DFT results

[r²SCAN] GdAgCs2Cl6 (Fm-3m): largest local moment = 6.94 μB, spontaneous magnetization = 0.26 T, energy gain of the FM state over the most stable alternative spin configuration = 0.0 meV per magnetic atom
[r2SCAN+U] SnFeY2O7 (Imma): largest local moment = 3.63 μB, spontaneous magnetization = 0.35 T, magnitude of the spin polarisation P at the Fermi energy = 100 %, energy gain of the FM state over the most stable alternative spin configuration = 28 meV per magnetic atom
[r²SCAN] CuEu2LiN2 (P42/mnm): largest local moment = 6.57 μB, spontaneous magnetization = 1.67 T, magnitude of the spin polarisation P at the Fermi energy = 91 %, energy gain of the FM state over the most stable alternative spin configuration = 28 meV per magnetic atom
[r²SCAN] MoNaF4 (C2/c): largest local moment = 0.96 μB, spontaneous magnetization = 0.00 T, energy gain of the FM state over the most stable alternative spin configuration = -236 meV per magnetic atom